First-principles data

Task: estimate the r2SCAN-D4/SMD//B3LYP-D4 with no outer waters result for the aqueous half-reaction [CrO2F3(OH)]²⁻ + 3 H⁺ + 3 e⁻ ⇌ [CrF3(OH)2(H2O)]²⁻ (remark: the same calculation in ωB97M-V/SMD missed its lab check; the method's mean absolute error on like measurements is 0.26 V).
Answer: E⁰ vs. standard hydrogen electrode 1.06 V

Q: What does LC-ωPBE-D3(BJ)/SMD//B3LYP-D4 with no outer waters give for the reduction half-reaction [VOCl(OH)(H2O)3]⁺ + H⁺ + e⁻ ⇌ [VOCl(H2O)4]⁺ in aqueous solution (remark: the same calculation in ωB97M-V/SMD missed its lab check; the method's mean absolute error on like measurements is 0.44 V)?
A: The E⁰ vs. standard hydrogen electrode is 1.67 V.

Q: What does r2SCAN-D4/SMD//B3LYP-D4 with 12 explicit outer waters give for the aqueous half-reaction [Fe(CN)5(H2O)]²⁻ + e⁻ ⇌ [Fe(CN)5(H2O)]³⁻ (ligand, in any protonation state: cyanide) (remark: the method's mean absolute error on like measurements is 0.30 V; a species may have a lower form)?
A: The E⁰ vs. standard hydrogen electrode is 0.44 V.

Task: estimate the ωB97M-V/SMD//B3LYP-D4 with 12 explicit outer waters result for the aqueous half-reaction [Co(H2O2)(O2)(H2O)4]⁺ + e⁻ ⇌ [Co(HO2)2(H2O)3] + H2O (ligand, in any protonation state: peroxide) (remark: the method's mean absolute error on like measurements is 0.19 V; a ligand is largely a radical, so the oxidation state is only formal).
Answer: E⁰ vs. standard hydrogen electrode 0.52 V